Relaxed structures from a DFT study of the reaction O-H* + Si(NMe2)4 → O-Si(NMe2)3* + HNMe2 (first ligand exchange) on α-cristobalite SiO2(101) with 4.9 single silanols per nm²

They can include metastable forms, forms that only their symmetry keeps from distorting, and reference structures, such as a clean host or a free molecule. Many lattices were held, and may come from another functional. Learned potentials proposed many of the starting structures, and made any amorphous part.

A slab (6 C, 33 H, 3 N, 64 O and 33 Si atoms), relaxed in r2SCAN+rVV10 with the first 40 atoms held:
139
Lattice="12.8567 0 0 -2.0524 12.6918 0 0 0 27.5" pbc="T T F"
H 7.08 2.814 6
H 3.353 5.987 6
H -0.375 9.16 6
H 8.755 12.333 6
H 1.73 0.184 6.474
H 10.859 3.357 6.474
H 7.132 6.53 6.474
H 3.405 9.703 6.474
O 5.86 1.102 7.332
O 2.133 4.275 7.332
O 11.262 7.448 7.332
O 7.535 10.621 7.332
Si 6.589 2.542 7.355
Si 2.862 5.715 7.355
Si -0.866 8.888 7.355
Si 8.264 12.061 7.355
Si 2.254 0.295 7.843
O 9.267 0.518 7.773
Si 11.383 3.467 7.843
O 5.539 3.691 7.773
Si 7.656 6.64 7.843
O 1.812 6.864 7.773
Si 3.929 9.813 7.843
O 10.941 10.037 7.773
O 0 2.816 7.898
O 9.129 5.989 7.898
O 5.402 9.162 7.898
O 1.675 12.335 7.898
Si 5.232 0.017 8.345
O 2.383 1.84 8.29
Si 1.505 3.19 8.345
O 11.512 5.013 8.29
Si 10.634 6.363 8.345
O 7.785 8.186 8.29
Si 6.907 9.536 8.345
O 4.058 11.358 8.29
O 7.806 2.577 8.414
O 4.078 5.75 8.414
O 0.351 8.923 8.414
O 9.481 12.096 8.414
Si 9.107 1.721 8.85
O 10.408 2.677 8.864
Si 5.377 4.888 8.855
O 6.679 5.846 8.866
Si 1.651 8.069 8.861
O 2.959 9.017 8.865
Si 10.779 11.239 8.852
O -0.774 12.192 8.866
O 5.263 0.663 9.817
O 1.528 3.841 9.819
O 10.662 7.004 9.823
O 6.917 10.15 9.837
O 5.179 4.288 10.345
O 10.556 10.676 10.35
O 8.926 1.156 10.353
O 1.449 7.551 10.382
Si 4.579 0.396 11.246
O 0.058 2.184 11.226
O 9.14 5.381 11.224
O 1.754 11.665 11.211
Si 0.848 3.599 11.254
Si 9.963 6.778 11.252
O 5.456 8.538 11.325
Si 6.254 9.949 11.292
O 3.541 1.599 11.553
O -0.162 4.814 11.582
O 8.967 8.007 11.567
O 5.266 11.19 11.589
Si 9.39 1.4 11.885
Si 5.628 4.503 11.888
Si 1.899 7.747 11.931
Si 11.048 10.887 11.879
O -0.337 10.27 12.079
O 10.854 0.785 12.164
O 9.513 2.973 12.24
O 7.11 3.919 12.157
O 5.719 6.072 12.24
O 3.363 7.117 12.168
O -1.686 12.455 12.26
O 5.736 0.434 12.374
Si 12.407 1.149 12.376
O 2.008 3.604 12.384
Si 8.652 4.332 12.367
O 11.108 6.77 12.396
Si 4.916 7.463 12.419
O 2.008 9.298 12.383
O 7.423 9.972 12.413
Si 1.19 10.697 12.396
Si 3.309 2.699 12.72
Si -0.416 5.919 12.742
Si 8.745 9.1 12.745
Si 5.03 12.301 12.743
O 8.323 0.646 12.834
O 4.588 3.688 12.835
O 10.008 10.107 12.846
O 0.835 6.938 12.853
O -0.198 1.848 13.831
O 8.885 5.024 13.829
O 1.314 11.527 13.783
O 5.109 8.038 13.922
H 3.148 0.96 14.105
H 0.721 1.819 14.142
O 2.947 1.911 14.103
O -0.76 5.165 14.147
O 8.441 8.334 14.15
O 4.825 11.554 14.143
H 9.798 4.99 14.155
H 8.695 7.403 14.207
H 5.998 8.29 14.204
H -0.426 4.265 14.256
H 2 11.341 14.5
H 5.571 1.33 14.583
H 3.404 9.15 15.062
H 7.182 11.192 15.212
H 6.757 2.453 15.252
C 6.021 1.68 15.512
H 1.681 9.337 15.463
Si 4.507 11.648 15.743
C 2.704 9.555 15.795
N 2.889 11.008 15.932
H 5.228 2.161 16.104
N 6.644 0.585 16.231
H 7.507 9.75 16.182
C 7.053 10.749 16.203
N 5.642 10.67 16.544
H 2.862 9.034 16.749
H 0.955 11.412 16.66
H 7.617 11.36 16.927
C 2.001 11.575 16.947
H 2.174 12.649 17.038
H 8.004 1.787 17.295
C 7.252 1.005 17.476
H 5.699 8.975 17.796
C 5.399 10.032 17.82
H 2.151 11.113 17.935
H 7.749 0.164 17.964
H 4.341 10.077 18.084
H 6.508 1.419 18.175
H 5.966 10.517 18.633

A slab (6 C, 33 H, 3 N, 64 O and 33 Si atoms), relaxed in r2SCAN+rVV10 with the first 40 atoms held:
139
Lattice="12.8567 0 0 -2.0524 12.6918 0 0 0 27.5" pbc="T T F"
H 7.08 2.814 6
H 3.353 5.987 6
H -0.375 9.16 6
H 8.755 12.333 6
H 1.73 0.184 6.474
H 10.859 3.357 6.474
H 7.132 6.53 6.474
H 3.405 9.703 6.474
O 5.86 1.102 7.332
O 2.133 4.275 7.332
O 11.262 7.448 7.332
O 7.535 10.621 7.332
Si 6.589 2.542 7.355
Si 2.862 5.715 7.355
Si -0.866 8.888 7.355
Si 8.264 12.061 7.355
Si 2.254 0.295 7.843
O 9.267 0.518 7.773
Si 11.383 3.467 7.843
O 5.539 3.691 7.773
Si 7.656 6.64 7.843
O 1.812 6.864 7.773
Si 3.929 9.813 7.843
O 10.941 10.037 7.773
O 0 2.816 7.898
O 9.129 5.989 7.898
O 5.402 9.162 7.898
O 1.675 12.335 7.898
Si 5.232 0.017 8.345
O 2.383 1.84 8.29
Si 1.505 3.19 8.345
O 11.512 5.013 8.29
Si 10.634 6.363 8.345
O 7.785 8.186 8.29
Si 6.907 9.536 8.345
O 4.058 11.358 8.29
O 7.806 2.577 8.414
O 4.078 5.75 8.414
O 0.351 8.923 8.414
O 9.481 12.096 8.414
Si 9.107 1.722 8.85
O 10.408 2.678 8.864
Si 5.376 4.889 8.857
O 6.679 5.845 8.866
Si 1.65 8.07 8.863
O 2.959 9.016 8.865
Si 10.778 11.239 8.851
O -0.774 12.192 8.866
O 5.277 0.657 9.821
O 1.524 3.844 9.817
O 10.665 7.003 9.823
O 6.922 10.141 9.84
O 10.551 10.677 10.348
O 8.927 1.157 10.352
O 5.176 4.297 10.35
O 1.443 7.565 10.387
Si 4.586 0.389 11.247
O 0.047 2.19 11.223
O 9.129 5.386 11.218
Si 9.957 6.78 11.247
O 1.761 11.657 11.201
Si 0.842 3.602 11.251
O 5.451 8.538 11.339
Si 6.255 9.944 11.294
O 3.546 1.595 11.539
O -0.165 4.82 11.582
O 8.966 8.015 11.553
O 5.274 11.196 11.571
Si 9.384 1.406 11.885
Si 5.616 4.506 11.897
Si 1.887 7.758 11.939
Si 11.044 10.893 11.875
O -0.341 10.277 12.072
O 10.847 0.792 12.172
O 9.504 2.98 12.237
O 7.101 3.927 12.166
O 3.349 7.123 12.17
O 5.699 6.073 12.262
O -1.692 12.461 12.255
O 5.727 0.416 12.395
Si 12.4 1.156 12.376
O 2.006 3.602 12.375
Si 8.645 4.34 12.365
O 11.097 6.769 12.397
Si 4.9 7.468 12.434
O 1.997 9.307 12.405
O 7.421 9.968 12.419
Si 1.182 10.709 12.395
Si 3.302 2.689 12.709
Si -0.424 5.923 12.742
Si 8.749 9.098 12.74
Si 5.035 12.293 12.738
O 8.313 0.657 12.833
O 4.58 3.68 12.839
O 10.006 10.112 12.843
O 0.822 6.945 12.855
O -0.199 1.854 13.83
O 8.886 5.034 13.826
O 1.277 11.567 13.766
O 5.077 8.048 13.937
H 3.069 0.916 14.034
H 0.723 1.831 14.133
O 2.923 1.879 14.077
H 9.801 5.002 14.145
O -0.77 5.165 14.145
O 8.464 8.322 14.141
O 4.872 11.509 14.128
H 8.71 7.388 14.189
H 5.966 8.288 14.225
H -0.435 4.266 14.254
H 1.99 11.473 14.484
H 6.608 2.295 14.693
H 5.123 1.388 15.002
H 6.968 10.502 15.045
H 3.306 9.363 15.181
C 6.019 1.79 15.474
H 1.622 9.612 15.693
Si 4.543 11.789 15.711
C 2.668 9.842 15.927
N 2.869 11.303 15.911
H 8.661 1.704 15.98
N 6.777 0.738 16.13
C 6.868 10.312 16.115
H 5.7 2.554 16.197
H 6.978 9.232 16.283
N 5.584 10.782 16.593
H 7.707 10.808 16.63
H 0.957 11.822 16.62
C 8.003 1.236 16.729
H 4.269 0.345 16.923
H 2.903 9.414 16.911
C 2.009 11.967 16.893
H 8.554 0.423 17.206
H 7.774 1.992 17.492
H 2.149 11.56 17.904
C 5.371 10.544 18.005
H 5.415 9.469 18.234
H 4.392 10.916 18.318
H 6.13 11.045 18.627

A slab (6 C, 33 H, 3 N, 64 O and 33 Si atoms), relaxed in r2SCAN+rVV10 with the first 40 atoms held:
139
Lattice="12.8567 0 0 -2.0524 12.6918 0 0 0 27.5" pbc="T T F"
H 7.08 2.814 6
H 3.353 5.987 6
H -0.375 9.16 6
H 8.755 12.333 6
H 1.73 0.184 6.474
H 10.859 3.357 6.474
H 7.132 6.53 6.474
H 3.405 9.703 6.474
O 5.86 1.102 7.332
O 2.133 4.275 7.332
O 11.262 7.448 7.332
O 7.535 10.621 7.332
Si 6.589 2.542 7.355
Si 2.862 5.715 7.355
Si -0.866 8.888 7.355
Si 8.264 12.061 7.355
Si 2.254 0.295 7.843
O 9.267 0.518 7.773
Si 11.383 3.467 7.843
O 5.539 3.691 7.773
Si 7.656 6.64 7.843
O 1.812 6.864 7.773
Si 3.929 9.813 7.843
O 10.941 10.037 7.773
O 0 2.816 7.898
O 9.129 5.989 7.898
O 5.402 9.162 7.898
O 1.675 12.335 7.898
Si 5.232 0.017 8.345
O 2.383 1.84 8.29
Si 1.505 3.19 8.345
O 11.512 5.013 8.29
Si 10.634 6.363 8.345
O 7.785 8.186 8.29
Si 6.907 9.536 8.345
O 4.058 11.358 8.29
O 7.806 2.577 8.414
O 4.078 5.75 8.414
O 0.351 8.923 8.414
O 9.481 12.096 8.414
Si 10.779 11.239 8.85
Si 9.109 1.721 8.851
O 10.408 2.679 8.864
Si 5.376 4.888 8.856
O 6.679 5.845 8.866
Si 1.652 8.067 8.857
O 2.955 9.021 8.866
O -0.774 12.192 8.867
O 5.234 0.642 9.839
O 1.518 3.871 9.798
O 10.664 7.009 9.822
O 6.924 10.167 9.827
O 5.177 4.286 10.346
O 10.567 10.66 10.344
O 8.941 1.154 10.353
O 1.464 7.518 10.369
O 0.102 2.186 11.221
Si 0.854 3.622 11.237
O 9.166 5.368 11.219
Si 4.588 0.409 11.301
Si 9.971 6.774 11.253
O 5.447 8.533 11.265
Si 6.245 9.944 11.271
O 1.72 11.697 11.277
O -0.186 4.812 11.571
O 8.964 7.992 11.574
O 5.249 11.172 11.581
O 3.581 1.623 11.658
Si 9.409 1.389 11.887
Si 5.644 4.513 11.883
Si 1.915 7.722 11.913
Si 11.041 10.877 11.875
O 7.123 3.919 12.139
O -0.353 10.244 12.117
O 10.886 0.799 12.161
O 5.755 6.087 12.208
O 3.383 7.115 12.183
O -1.674 12.446 12.24
O 9.517 2.961 12.251
O 2.038 3.687 12.327
O 2.01 9.283 12.33
O 5.752 0.388 12.426
Si 12.441 1.156 12.371
Si 8.664 4.325 12.362
O 11.118 6.782 12.397
Si 4.943 7.47 12.388
O 7.408 9.956 12.395
Si 1.178 10.667 12.403
Si -0.413 5.917 12.736
Si 8.729 9.096 12.739
O 8.353 0.613 12.825
Si 3.304 2.777 12.768
O 0.852 6.922 12.843
O 9.988 10.11 12.837
Si 5.063 12.263 12.771
O 4.611 3.737 12.864
O -0.135 1.84 13.825
O 8.889 5.029 13.821
O 1.377 11.398 13.829
O 5.193 8.074 13.873
H 0.808 1.9 14.072
O -0.755 5.165 14.143
H 6.107 8.275 14.121
O 2.791 2.156 14.169
H 9.799 4.991 14.153
H 8.678 7.419 14.224
O 8.416 8.346 14.151
O 5.003 11.57 14.224
H -0.411 4.27 14.259
H 4.221 11.084 14.557
H -1.125 11.791 14.613
H 3.225 1.41 14.682
H 1.945 8.842 14.852
H 5.801 0.647 14.96
H 3.581 8.517 15.434
H 5.075 2.165 15.517
H 10.963 10.474 15.513
Si 1.539 11.474 15.455
C -1.231 11.345 15.603
C 2.637 9.009 15.679
C 5.219 1.104 15.754
N 3.917 0.442 15.898
N 2.847 10.446 15.894
N 0.066 10.963 16.132
H -1.735 12.083 16.247
H 2.211 8.534 16.575
H 5.805 1.052 16.681
H 4.701 10.278 16.873
H 3.13 2.078 16.954
H 2.192 0.584 17.116
C 3.202 0.99 17.057
C 3.699 10.684 17.054
H 3.801 11.75 17.249
H -0.617 9.516 17.501
C -0.006 10.428 17.476
H 0.991 10.175 17.845
H 3.725 0.773 17.999
H 3.302 10.2 17.959
H -0.454 11.146 18.181

A slab (6 C, 33 H, 3 N, 64 O and 33 Si atoms), relaxed in r2SCAN+rVV10 with the first 40 atoms held:
139
Lattice="12.8567 0 0 -2.0524 12.6918 0 0 0 27.5" pbc="T T F"
H 7.08 2.814 6
H 3.353 5.987 6
H -0.375 9.16 6
H 8.755 12.333 6
H 1.73 0.184 6.474
H 10.859 3.357 6.474
H 7.132 6.53 6.474
H 3.405 9.703 6.474
O 5.86 1.102 7.332
O 2.133 4.275 7.332
O 11.262 7.448 7.332
O 7.535 10.621 7.332
Si 6.589 2.542 7.355
Si 2.862 5.715 7.355
Si -0.866 8.888 7.355
Si 8.264 12.061 7.355
Si 2.254 0.294 7.843
O 9.266 0.518 7.774
Si 11.383 3.467 7.843
O 5.539 3.691 7.774
Si 7.656 6.64 7.843
O 1.812 6.864 7.774
Si 3.929 9.813 7.843
O 10.942 10.037 7.774
O 0 2.816 7.898
O 9.129 5.989 7.898
O 5.402 9.162 7.898
O 1.675 12.335 7.898
Si 5.232 0.017 8.345
O 2.383 1.84 8.29
Si 1.505 3.19 8.345
O 11.512 5.013 8.29
Si 10.634 6.363 8.345
O 7.785 8.186 8.29
Si 6.907 9.536 8.345
O 4.058 11.358 8.29
O 7.806 2.577 8.414
O 4.078 5.75 8.414
O 0.351 8.923 8.414
O 9.48 12.096 8.414
Si 10.779 11.239 8.849
Si 9.108 1.721 8.852
O 10.409 2.678 8.865
Si 5.375 4.887 8.858
O 6.679 5.845 8.867
Si 1.652 8.067 8.855
O 2.955 9.021 8.867
O -0.774 12.193 8.868
O 5.233 0.653 9.834
O 1.52 3.872 9.799
O 10.663 7.003 9.825
O 6.928 10.166 9.828
O 5.174 4.287 10.349
O 10.567 10.657 10.342
O 8.937 1.15 10.352
O 1.465 7.512 10.365
O 0.11 2.183 11.219
Si 0.863 3.619 11.24
O 9.179 5.355 11.231
Si 4.595 0.402 11.296
Si 9.979 6.764 11.261
O 5.475 8.509 11.26
Si 6.257 9.929 11.274
O 1.734 11.687 11.254
O -0.177 4.807 11.584
O 8.971 7.98 11.589
O 5.248 11.143 11.596
O 3.58 1.601 11.681
Si 9.413 1.373 11.885
Si 5.647 4.499 11.887
Si 1.926 7.718 11.906
Si 11.051 10.874 11.87
O 10.894 0.786 12.145
O 7.127 3.904 12.132
O -0.342 10.239 12.105
O 5.759 6.07 12.228
O 3.394 7.11 12.171
O -1.661 12.443 12.232
O 9.52 2.943 12.258
O 2.049 3.679 12.327
O 2.023 9.28 12.317
O 5.77 0.378 12.407
Si 12.446 1.149 12.363
Si 8.668 4.308 12.367
O 11.129 6.777 12.402
Si 4.954 7.459 12.387
O 7.421 9.95 12.397
Si 1.19 10.663 12.384
Si -0.4 5.918 12.744
Si 8.743 9.093 12.746
O 8.369 0.585 12.824
Si 3.307 2.764 12.782
O 0.865 6.924 12.842
O 10.003 10.106 12.837
Si 5.07 12.244 12.777
O 4.619 3.716 12.869
O -0.138 1.828 13.821
O 8.883 5.005 13.83
O 1.398 11.403 13.804
O 5.194 8.076 13.868
H 0.804 1.898 14.07
H 6.104 8.285 14.12
O 2.779 2.16 14.187
H 9.79 4.964 14.168
O -0.729 5.181 14.16
O 8.432 8.359 14.167
O 4.989 11.571 14.237
H -0.378 4.29 14.283
H 8.704 7.436 14.253
H 4.207 11.079 14.558
H -1.107 11.951 14.63
H 5.552 0.838 14.657
H 3.187 1.408 14.711
H 1.923 8.794 14.8
H 3.552 8.466 15.403
H 10.896 10.626 15.433
Si 1.518 11.435 15.436
C 2.601 8.948 15.641
C -1.243 11.441 15.585
C 5.188 1.069 15.654
H 5.041 2.154 15.717
N 3.905 0.396 15.897
N 2.8 10.381 15.888
N 0.027 10.934 16.077
H -1.695 12.161 16.286
H 5.961 0.791 16.38
H 2.163 8.453 16.52
H 4.652 10.242 16.88
C 3.306 0.879 17.146
H 3.147 1.961 17.076
C 3.633 10.603 17.064
H 2.342 0.4 17.318
H -0.746 9.399 17.292
H 3.69 11.665 17.305
C -0.088 10.275 17.362
H 0.889 9.936 17.71
H 3.241 10.07 17.944
H 3.953 0.688 18.014
H -0.508 10.943 18.132

A slab (6 C, 33 H, 3 N, 64 O and 33 Si atoms), relaxed in r2SCAN+rVV10 with the first 40 atoms held:
139
Lattice="12.8567 0 0 -2.0524 12.6918 0 0 0 27.5" pbc="T T F"
H 7.08 2.814 6
H 3.353 5.987 6
H -0.375 9.16 6
H 8.755 12.333 6
H 1.73 0.184 6.474
H 10.859 3.357 6.474
H 7.132 6.53 6.474
H 3.405 9.703 6.474
O 5.86 1.102 7.332
O 2.133 4.275 7.332
O 11.262 7.448 7.332
O 7.535 10.621 7.332
Si 6.589 2.542 7.355
Si 2.862 5.715 7.355
Si -0.866 8.888 7.355
Si 8.264 12.061 7.355
Si 2.254 0.294 7.843
O 9.266 0.518 7.774
Si 11.383 3.467 7.843
O 5.539 3.691 7.774
Si 7.656 6.64 7.843
O 1.812 6.864 7.774
Si 3.929 9.813 7.843
O 10.942 10.037 7.774
O 0 2.816 7.898
O 9.129 5.989 7.898
O 5.402 9.162 7.898
O 1.675 12.335 7.898
Si 5.232 0.017 8.345
O 2.383 1.84 8.29
Si 1.505 3.19 8.345
O 11.512 5.013 8.29
Si 10.634 6.363 8.345
O 7.785 8.186 8.29
Si 6.907 9.536 8.345
O 4.058 11.358 8.29
O 7.806 2.577 8.414
O 4.078 5.75 8.414
O 0.351 8.923 8.414
O 9.48 12.096 8.414
Si 9.108 1.721 8.848
Si 5.38 4.892 8.847
Si 10.775 11.237 8.849
O 10.409 2.677 8.866
O 6.68 5.852 8.865
Si 1.652 8.065 8.857
O 2.955 9.021 8.866
O -0.774 12.187 8.869
O 5.237 0.667 9.818
O 1.559 3.805 9.84
O 10.682 7.007 9.821
O 6.884 10.182 9.833
O 8.936 1.14 10.347
O 5.21 4.286 10.333
O 10.513 10.651 10.33
O 1.475 7.485 10.356
O 0.151 2.099 11.248
O 9.248 5.305 11.208
Si 4.606 0.393 11.275
Si 0.922 3.524 11.293
Si 10.027 6.725 11.261
O 5.519 8.505 11.302
Si 6.292 9.926 11.314
O 1.827 11.641 11.257
O -0.111 4.721 11.634
O 8.994 7.909 11.618
O 3.58 1.577 11.659
Si 11.097 10.797 11.832
O 5.276 11.1 11.765
Si 9.465 1.345 11.863
Si 5.715 4.497 11.854
Si 1.971 7.67 11.89
O -0.287 10.153 11.885
O 10.925 0.705 12.091
O 7.189 3.874 12.1
O 3.444 7.045 12.112
O 5.843 6.062 12.215
O 5.816 0.468 12.344
O 9.594 2.909 12.251
Si 8.731 4.269 12.346
O 2.084 9.226 12.304
Si 1.205 10.589 12.337
O -1.616 12.35 12.254
Si 12.477 1.044 12.365
O 11.19 6.725 12.385
Si 4.987 7.422 12.388
O 7.509 9.947 12.381
O 2.057 3.53 12.45
O 8.42 0.591 12.835
Si 3.412 2.711 12.813
O 4.675 3.727 12.815
Si -0.343 5.868 12.753
O 0.927 6.864 12.837
Si 8.797 9.048 12.753
O 10.101 10.003 12.836
Si 5.066 12.323 12.8
O -0.178 1.699 13.847
O 8.935 4.96 13.815
O 1.159 11.263 13.789
O 5.172 8.004 13.894
H 6.562 1.932 14.097
H 9.846 4.938 14.146
H 0.707 1.595 14.222
O -0.702 5.171 14.186
H 6.084 8.16 14.179
O 8.439 8.338 14.178
O 3.198 2.074 14.284
H 8.734 7.426 14.288
O 4.788 11.825 14.305
H -0.307 4.308 14.354
H 1.889 11.188 14.46
H 3.949 1.603 14.722
C 6.412 2.118 15.158
H 5.937 3.1 15.247
H 3.954 9.431 15.458
H 6.903 12.273 15.585
H 7.393 2.172 15.656
H 2.236 9.073 15.651
Si 4.098 12.148 15.745
N 5.532 1.102 15.766
N 2.745 11.091 15.968
C 3.069 9.661 16.053
H 0.731 10.731 16.4
H 1.193 12.428 16.46
C 6.733 12.013 16.631
C 1.526 11.418 16.704
H 7.294 11.093 16.844
N 5.316 11.827 16.891
C 5.207 1.561 17.128
H 4.576 2.455 17.073
H 3.247 9.342 17.09
H 9.208 0.122 17.257
H 4.667 0.801 17.692
H 6.116 1.818 17.692
H 1.653 11.329 17.793
C 5.029 11.489 18.269
H 3.957 11.332 18.414
H 5.546 10.564 18.564
H 5.35 12.282 18.962
